B2GP-PLYP-D3(BJ)//ωB97X-D3(BJ) gives the gas-phase dissociative ionization e⁻ + SnH2(OMe)2 → SnH2(OMe) + OCH3⁺ (rearranged) + 2 e⁻ (remark: not checked against measurements) a thermodynamic threshold (T = 0 K) of 10.55 eV.

ωB97M-V//ωB97X-D3(BJ) gives the gas-phase dissociative electron attachment e⁻ + c-C5H10 → C5H9⁻ (SMILES [CH]1CCCC1) + H (parent molecule: cyclopentane) (remark: not checked against measurements) a thermodynamic threshold (T = 0 K) of 4.26 eV.

CCSD(T)//ωB97X-D3(BJ) predicts that the gas-phase dissociative ionization e⁻ + SiH3(vinyl) → SiH3⁺ + C2H3 + 2 e⁻ (remark: not checked against measurements) has a thermodynamic threshold (T = 0 K) of 12.17 eV.

r2SCAN-D4//ωB97X-D3(BJ) gives Mo(C2H4)(CO)⁻ formation from gaseous Mo(C2H4)(CO)2 by electron-induced dipolar dissociation with loss of CO⁺ (remark: not checked against measurements; a ground state's spin is unsure) a thermodynamic threshold (T = 0 K) of 15.27 eV.